Relaxed structures from a DFT study of Mg on Sc's site next to N on O's site in Sc2O3 (Ia-3); on the Sc site with 6 O at 2.08 to 2.16 Å

They can include metastable forms, forms that only their symmetry keeps from distorting, and reference structures, such as a clean host or a free molecule. Many lattices were held, and may come from another functional. Learned potentials proposed many of the starting structures, and made any amorphous part.

A supercell with the defect (1 Mg, 1 N, 95 O and 63 Sc atoms), relaxed in r2SCAN:
160
Lattice="9.8337 0 -9.8337 -9.8337 -9.8337 0 -9.8337 0 -9.8337" pbc="T T T"
O -1.394 -1.295 -18.719
O -3.98 -3.525 -18.375
O -6.207 -5.853 -18.267
Sc -2.807 -4.918 -17.221
Sc -2.109 -0.006 -17.198
Sc -4.919 -2.452 -16.854
Sc -9.837 -7.377 -16.841
O -8.544 -8.896 -16.133
O -6.202 -3.972 -16.123
O -3.634 -0.941 -16.124
O -5.852 -8.44 -16.035
O -3.979 -6.317 -16.047
O -0.944 -1.41 -16.031
O -11.232 -8.554 -15.668
O -8.435 -6.198 -15.67
O -3.515 -3.634 -15.691
Sc -2.471 -7.087 -14.827
Sc -4.903 -4.905 -14.753
Sc -7.368 -7.725 -14.747
Sc -7.392 -2.757 -14.726
Sc -2.468 -2.122 -14.749
Sc 0 -0.012 -14.748
O -3.516 -8.56 -13.822
O -13.405 -8.548 -13.817
O -6.264 -6.203 -13.816
O -1.382 -3.738 -13.802
O 1.391 -1.303 -13.814
O -8.894 -8.449 -13.466
O -10.772 -6.305 -13.466
O -5.844 -3.518 -13.462
O -3.989 -1.396 -13.462
O -3.506 -5.892 -13.377
O 1.292 -4 -13.37
O -1.296 -0.986 -13.355
O -6.199 -8.889 -13.35
O -8.537 -3.935 -13.349
Sc -4.891 -7.381 -12.65
Sc 0.008 -2.48 -12.646
Sc -11.943 -4.908 -12.3
Sc -7.013 -4.908 -12.3
Sc -2.822 -0.004 -12.301
Sc 2.109 -0.006 -12.297
Sc 7.026 -0.007 -12.283
Sc -2.167 -4.854 -12.213
Sc -9.836 -7.375 -11.952
Sc 4.916 -2.46 -11.937
Sc -4.937 -2.435 -11.934
Sc 0.037 -7.416 -11.769
O -11.127 -8.898 -11.257
O -8.537 -5.858 -11.256
O -1.305 -8.928 -11.169
O 1.296 -5.818 -11.172
O -3.635 -3.968 -11.221
O -6.18 -0.964 -11.209
O 3.627 -0.937 -11.228
O -13.828 -8.445 -11.138
O -3.979 -8.442 -11.122
O -5.836 -6.307 -11.136
O -10.781 -3.515 -11.132
O -0.948 -3.503 -11.101
O -8.886 -1.418 -11.094
O 0.942 -1.407 -11.134
O -8.439 -8.55 -10.784
O -11.227 -6.204 -10.783
O -1.424 -6.188 -10.826
O -6.31 -3.642 -10.767
O 3.522 -3.626 -10.769
O -3.514 -1.285 -10.77
O 6.307 -1.293 -10.768
Sc -12.299 -7.726 -9.857
Sc -7.373 -7.029 -9.857
Sc -9.832 -4.911 -9.859
Sc -0.001 -0.001 -9.852
Sc -2.465 -7.742 -9.818
Sc 2.464 -7.03 -9.828
Sc -4.925 -4.922 -9.823
Sc 0.006 -4.897 -9.806
Sc 4.915 -4.916 -9.834
Sc -12.291 -2.812 -9.837
Sc -2.461 -2.789 -9.807
Sc -7.372 -2.104 -9.839
Sc 2.46 -2.105 -9.833
Sc -9.808 -0.03 -9.837
Sc -4.932 -0.003 -9.846
Sc 4.913 -0.005 -9.835
O -16.148 -8.545 -8.887
O -6.308 -8.542 -8.908
O -13.358 -6.207 -8.902
O -3.513 -6.204 -8.896
O -8.449 -3.624 -8.912
O 1.394 -3.625 -8.883
O -1.382 -1.29 -8.908
O -10.769 -8.437 -8.586
O -8.893 -6.314 -8.586
O -13.468 -8.892 -8.458
O -0.934 -8.438 -8.531
O 0.929 -6.309 -8.53
O -6.196 -5.86 -8.456
O -3.98 -3.524 -8.543
O -5.851 -1.39 -8.533
O 3.981 -1.395 -8.547
O 1.288 -0.934 -8.454
O -3.628 -8.902 -8.438
O -11.121 -3.988 -8.449
O -1.288 -3.969 -8.421
O -8.542 -0.945 -8.418
Sc -14.753 -7.381 -7.736
Sc -4.916 -7.382 -7.726
Sc -9.839 -2.46 -7.736
Sc 0.007 -2.444 -7.716
Sc -7.028 -9.823 -7.38
Sc -7.705 -4.9 -7.423
Sc -2.809 -4.917 -7.365
Sc 2.113 -4.912 -7.356
Sc -7.021 -0.002 -7.369
Sc -2.127 -0.012 -7.41
Sc -9.828 -7.383 -7.058
Sc -4.917 -2.456 -7.023
O -8.549 -8.897 -6.337
O -11.119 -5.853 -6.311
O -1.29 -5.854 -6.3
O -6.201 -3.974 -6.318
O -3.638 -0.939 -6.315
O -5.855 -8.437 -6.217
O -3.981 -6.31 -6.206
O -8.889 -3.519 -6.214
O 0.945 -3.504 -6.193
O -0.953 -1.387 -6.212
O -11.28 -8.559 -5.956
O -8.401 -6.169 -5.953
O -3.521 -3.627 -5.853
O 3.513 -1.284 -5.868
O -6.313 -1.289 -5.846
Sc -9.77 -4.916 -4.981
Sc -9.87 -9.803 -4.925
Sc -4.979 -9.824 -4.894
Sc -7.403 -7.666 -4.939
Sc -2.472 -7.026 -4.908
Sc -4.911 -4.912 -4.912
Sc -0.001 -4.898 -4.905
Sc -7.362 -2.813 -4.918
Sc -2.458 -2.103 -4.917
Sc -4.919 -0.01 -4.914
O -6.316 -6.179 -3.99
O -1.389 -3.617 -3.981
O 1.38 -1.173 -3.966
N -9.353 -7.906 -3.865
O -10.398 -6.746 -3.862
O -5.857 -3.517 -3.625
O -3.984 -1.397 -3.625
O -6.343 -8.864 -3.535
O -3.637 -5.863 -3.519
O -1.308 -0.927 -3.528
Sc -4.972 -7.395 -2.819
Sc 0.016 -2.402 -2.8
Sc -7.026 -4.92 -2.45
Mg 2.201 -0.093 -2.372
O -3.633 -3.981 -1.393
O -5.861 -6.31 -1.287
O -8.408 -8.567 -0.97
